Within hybrid DFT (HSE06), the complex formed by a gallium-on-magnesium substitution and a fluorine-on-oxygen substitution in rock-salt MgO (lowest-energy configuration for each charge state) (remark: the pair may not be bound; not checked against measurements) is found to have a ΔV$_{rel}$ (q = +2, E$_F$ = E$_V$) of 3.8 Å^3, a charge-state +2 relaxation volume, Fermi level pinned to the conduction band edge of 24.5 Å^3, a minimum dE_f/dε over defect orientations for biaxial tensile strain in the (001) plane, q = +2, E$_F$ at the VBM of -68 meV/%, a (dE_f/dε_∥)_max over orientations, (001) biaxial strain, tension positive, q = +2, E$_F$ = E$_{VBM}$ of -28 meV/%, a dE_f/dε for uniaxial stress ∥ [110] (ε > 0 in tension, q = +2, E$_F$ = E$_{VBM}$, min. over orientations) of -32 meV/% and a max. dE_f/dε over orientations (uniaxial stress ∥ [110], tensile ε > 0, q = +2, E$_F$ = E$_{VBM}$) of -13 meV/%.
Within hybrid DFT (HSE06), a silver-on-gallium substitution in zinc-blende GaAs [F$\bar{4}$3m, no. 216] (lowest-energy configuration for each charge state) is found to have a ΔV$_{rel}$ (q = -1, E$_F$ = E$_V$) of 5.9 Å^3, a charge-state -1 relaxation volume, Fermi level pinned to the conduction band edge of -12.9 Å^3, a biaxial strain coefficient of the formation energy ((001) plane, tensile strain positive) in charge state -1, Fermi energy at the valence-band maximum of -30 meV/%, a dE_f/dε for uniaxial stress ∥ [110] (ε > 0 in tension, q = -1, E$_F$ = E$_{VBM}$, min. over orientations) of -39 meV/% and a max. dE_f/dε over orientations (uniaxial stress ∥ [110], tensile ε > 0, q = -1, E$_F$ = E$_{VBM}$) of 9 meV/%.
The complex formed by a missing aluminum atom and a nitrogen-on-oxygen substitution in rhombohedral LaAlO$_3$ (lowest-energy configuration for each charge state) was studied in DFT (r2SCAN) (remark: rough, as the host's stress is far from linear; not checked against measurements), where its ΔV$_{rel}$ (q = +2, E$_F$ = E$_V$) equals 7.0 Å^3, its charge-state +2 relaxation volume, Fermi level pinned to the conduction band edge equals 5.1 Å^3, its biaxial strain coefficient of the formation energy ((001) plane, tensile strain positive) in charge state +2, Fermi energy at the valence-band maximum equals -159 meV/%, its dE_f/dε for uniaxial stress ∥ [100] (ε > 0 in tension, q = +2, E$_F$ = E$_{VBM}$, min. over orientations) equals -109 meV/% and its max. dE_f/dε over orientations (uniaxial stress ∥ [100], tensile ε > 0, q = +2, E$_F$ = E$_{VBM}$) equals 7 meV/%.
A tin interstitial defect in bixbyite Sc$_2$O$_3$ (lowest-energy state along the hop path) was studied in hybrid DFT (HSE06) (remark: a rival form or path lies close; not checked against measurements), where its ΔV$_{rel}$ (q = +4, E$_F$ = E$_V$) equals 15.7 Å^3 and its charge-state +4 relaxation volume, Fermi level pinned to the conduction band edge equals 20.9 Å^3.
Within hybrid DFT (HSE06), the complex formed by a missing silicon atom and a tin-on-germanium substitution in zinc-blende Si$_{0.5}$Ge$_{0.5}$ [F$\bar{4}$3m, no. 216] (alloy with ordered site occupancies, energetically preferred defect structure taken separately for each charge) (remark: the spin is unsure; not checked against measurements) is found to have an Ω$_{rel}$ at q = 0 of -10.0 Å^3, a strain derivative of the formation energy in charge state 0 under tensile biaxial strain in the (001) plane of 69 meV/%, a strain sensitivity of the defect formation energy under [110] uniaxial tensile stress, signed minimum over orientations (q = 0) of -22 meV/% and a rate of change of the formation energy with uniaxial-stress tensile strain along [110], q = 0, highest value over orientations of 88 meV/%.
Within hybrid DFT (HSE06), the complex formed by a phosphorus-on-carbon substitution and a chlorine-on-carbon substitution in 4H-SiC (lowest-energy configuration for each charge state) (remark: not checked against measurements) is found to have a ΔV$_{rel}$ (q = -1, E$_F$ = E$_V$) of 26.9 Å^3, a charge-state -1 relaxation volume, Fermi level pinned to the conduction band edge of 26.5 Å^3, a biaxial strain coefficient of the formation energy ((001) plane, tensile strain positive) in charge state -1, Fermi energy at the valence-band maximum of -681 meV/%, a dE_f/dε for uniaxial stress ∥ [100] (ε > 0 in tension, q = -1, E$_F$ = E$_{VBM}$, min. over orientations) of -284 meV/% and a max. dE_f/dε over orientations (uniaxial stress ∥ [100], tensile ε > 0, q = -1, E$_F$ = E$_{VBM}$) of -240 meV/%.
The complex formed by a lattice vacancy and substitutional palladium in W [Im$\bar{3}$m, no. 229] (lowest-energy state along the hop path) was studied in DFT (r2SCAN) (remark: the same calculation in PBEsol missed its lab check), where its V$_{rel}$ equals -6.8 Å^3.
Within hybrid DFT (HSE06), the complex formed by a missing oxygen atom and an yttrium-on-zirconium substitution in monoclinic ZrO$_2$ [P2$_1$/c, no. 14] (lowest-energy configuration for each charge state) (remark: not checked against measurements) is found to have an Ω$_{rel}$ at q = 0 of 3.8 Å^3.
Cl trapped at a vacancy of N in Ti2N [P42/mnm] (Cl next to 6 Ti) was studied in DFT (r2SCAN) (remark: rough, from a coarse k-mesh), where its V$_{rel}$ equals 12.0 Å^3.
The complex formed by a hydrogen interstitial defect and a tantalum-on-hafnium substitution in ordered Hf$_{0.5}$Zr$_{0.5}$O$_2$ [Pc, no. 7] (alloy with ordered site occupancies, energetically preferred defect structure taken separately for each charge) was studied in DD-r²SCAN (remark: not checked against measurements), where its ΔV$_{rel}$ (q = -1, E$_F$ = E$_V$) equals 1.9 Å^3 and its charge-state -1 relaxation volume, Fermi level pinned to the conduction band edge equals -0.2 Å^3.
Within DD-r²SCAN, the complex formed by a missing selenium atom and a nitrogen-on-selenium substitution in cubic ZnSe (lowest-energy configuration for each charge state) (remark: not checked against measurements) is found to have a ΔV$_{rel}$ (q = +1, E$_F$ = E$_V$) of -9.2 Å^3, a charge-state +1 relaxation volume, Fermi level pinned to the conduction band edge of 2.0 Å^3, a minimum dE_f/dε over defect orientations for biaxial tensile strain in the (001) plane, q = +1, E$_F$ at the VBM of 6 meV/%, a (dE_f/dε_∥)_max over orientations, (001) biaxial strain, tension positive, q = +1, E$_F$ = E$_{VBM}$ of 45 meV/%, a dE_f/dε for uniaxial stress ∥ [110] (ε > 0 in tension, q = +1, E$_F$ = E$_{VBM}$, min. over orientations) of -13 meV/% and a max. dE_f/dε over orientations (uniaxial stress ∥ [110], tensile ε > 0, q = +1, E$_F$ = E$_{VBM}$) of 24 meV/%.
Within DFT (r2SCAN), a technetium-on-tin substitution in rutile SnO$_2$ (lowest-energy configuration for each charge state) (remark: not checked against measurements) is found to have a ΔV$_{rel}$ (q = +2, E$_F$ = E$_V$) of -5.2 Å^3 and a charge-state +2 relaxation volume, Fermi level pinned to the conduction band edge of 11.9 Å^3.